Computed values

r²SCAN with HSE06's shift run on amorphous Ge15Te44Se41 (remark: a learned potential made the glass; this method failed a lab check: Tauc gap, between like materials) finished: theoretical Tauc band gap = 0.888 eV
r²SCAN with HSE06's shift run on a-Zr0.48Al0.31Hf0.21O1.144N0.467 (remark: a learned potential made the glass) finished: theoretical Tauc band gap = 3.52 eV, n at 633 nm = 2.280
r2SCAN run on a-(ZnO)0.62(SnO2)0.38 (remark: a learned potential made the glass) finished: zero-frequency dielectric constant = 14.8
r2SCAN run on a-(SiO2)0.81(CaO)0.19 (remark: a learned potential made the glass) finished: zero-frequency dielectric constant = 5.21
r²SCAN+rVV10 run on a-(ZrO2)0.404(HfO2)0.295(TiO2)0.208(La2O3)0.093 (remark: a learned potential made the glass) finished: mass density = 6.454 g/cm³, Young's modulus (Y) = 126 GPa, average coordination number of the cations = 6.54, mean bond length = 2.169 Å, formation energy = -3.65 eV atom⁻¹
r²SCAN with HSE06's shift run on amorphous Ti35Zr6Te59 oxide (remark: a learned potential made the glass) finished: theoretical Tauc band gap = 3.54 eV, n at 633 nm = 2.227
r²SCAN with HSE06's shift run on amorphous Ge10Sb9Te76S5 (remark: a learned potential made the glass) finished: n at 1550 nm = 4.658
r2SCAN run on a-(TiO2)0.906(Ta2O5)0.042(GeO2)0.052 (remark: a learned potential made the glass) finished: zero-frequency dielectric constant = 28.1
r²SCAN+rVV10 run on a-Ge18Sb26Se56 (remark: a learned potential made the glass) finished: mass density = 4.935 g/cm³, Young's modulus (Y) = 20.5 GPa, mean coordination number (MCN) = 2.67, mean bond length = 2.551 Å, formation energy = -0.166 eV atom⁻¹
r²SCAN with HSE06's shift run on a-(SiO2)0.59(BaO)0.28(MgO)0.13 (remark: a learned potential made the glass) finished: theoretical Tauc band gap = 6.20 eV, n at 633 nm = 1.618
r²SCAN+rVV10 run on amorphous Ge21As13Te45Se21 (remark: a learned potential made the glass) finished: mass density = 5.041 g/cm³, Young's modulus (Y) = 19.5 GPa, mean coordination number (MCN) = 2.57, mean bond length = 2.571 Å, formation energy = -0.00294 eV atom⁻¹
r²SCAN+rVV10 run on a-(ZrO2)0.76(HfO2)0.12(TiO2)0.12 (remark: a learned potential made the glass) finished: mass density = 5.841 g/cm³, Young's modulus (Y) = 143 GPa, average coordination number of the cations = 6.54, mean bond length = 2.115 Å, formation energy = -3.63 eV atom⁻¹
HSE06 run on a-(Al2O3)0.431(La2O3)0.198(SiO2)0.276(Sc2O3)0.095 (remark: a learned potential made the glass) finished: theoretical electronic gap counting tail states = 5.57 eV
r²SCAN+rVV10 run on a-(SiO2)0.726(La2O3)0.236(B2O3)0.038 (remark: a learned potential made the glass) finished: mass density = 4.057 g/cm³, Young's modulus (Y) = 71.0 GPa, average coordination number of the cations = 5.15, mean bond length = 2.081 Å, formation energy = -3.27 eV atom⁻¹
r²SCAN with HSE06's shift run on a-Si0.81Mg0.19O0.301N1.006 (remark: a learned potential made the glass) finished: theoretical Tauc band gap = 4.77 eV, n at 633 nm = 1.913
r²SCAN+rVV10 run on amorphous Sb20Te48Se32 (remark: a learned potential made the glass) finished: mass density = 5.534 g/cm³, Young's modulus (Y) = 19.8 GPa, mean coordination number (MCN) = 2.44, mean bond length = 2.734 Å, formation energy = -0.0141 eV atom⁻¹